Computed values

Compound  Symmetry  System  Functional  Mean lattice constant a (of the host's cell) [Å]  Mean lattice constant c (of the host's cell) [Å]
Ru  P63/mmc, No. 194  ordered alloy with antimony at a site fraction x = 1/16 on the ruthenium sublattice, neutral Ru15Sb supercell, space group P-6m2  RPBE  2.757  4.366